Simulation summary

Formula; Case; Method; Work function φ [eV]
BC₃₁; two-dimensional crystal; DFT (PBE); 4.94